DFT results

Formula	System	Functional	Remark	Result
the 180° domain wall on (21-30) in wurtzite CuBr	an IDB* with a kink every 2½ cells, whose step moves those kinks, at -3% biaxial strain across the polar axis	r2SCAN+rVV10	this method missed its lab check	domain-wall expansion (wall-normal) -24 pm
dried amorphous SiO2, with strained, exposed Si and 1.4 free OH per nm²	reaction O-H* + InMe3 → O-InMe2* + CH4 (first ligand exchange), cell area 1.45 nm²	RPBE//r2SCAN+rVV10	not checked against measurements; one patch of a glass that a learned potential made	final-state energy with the by-product desorbed, referenced to the isolated reactants -0.84 eV; energy of the adsorbed products relative to the separated reactants, prior to desorption -0.78 eV; energy of desorption of the volatile reaction product -0.06 eV
MgZnO2 (Pmc21) with Mo on 6.25% of the Mg sites (1.3×10²¹ cm⁻³)	ordered alloy, periodic array of neutral dopants, at the undoped r2SCAN lattice, site symmetry 1, no spin-orbit coupling	LAK on r2SCAN geometries	not checked against measurements; another form is close in energy, and other methods may prefer it; one dopant per cell can't show mixed charge states	number of free electrons per dopant atom 1
polar orthorhombic (Pca21) Hf0.75Zr0.25O2 with Mg on 3.12% of the cation sites and compensating vacancies on 1.56% of the O sites	σ = 0, Hf23Zr8MgO63 SQS (one configuration), lowest path found for P reversal of 32 f.u., no constraint on the path	HSE06 on r2SCAN+rVV10 geometries	-	computed electronic band gap (at the transition state) 5.48 eV